Calculated properties

a mean-field microkinetic model on rev-vdW-DF2 (worse than guessing on published processes) run on thermal ALD of CuAl2 on Al-terminated θ-CuAl2(001) from Cu(acac)2, then Al(CH3CH(CH2)CH3)3, doses: 10 Pa for 2 s then 100 Pa for 10 s, with 5 s purges, acac: acetylacetonate (remark: this model missed its lab check; the precursor already loosens a ligand as it lands; the model has no sink for the precursor's carbon, so any that stays limits growth; saturation is unsure, as dense layers rebuild the surface; no growth of CuAl2, with solid Al2O3 favoured; that may be false, as this functional puts deposition too far uphill; the co-reactant alone keeps depositing its own metal) finished: net number of Cu atoms deposited per unit area per cycle at 100 °C = 0.0050 atoms/nm²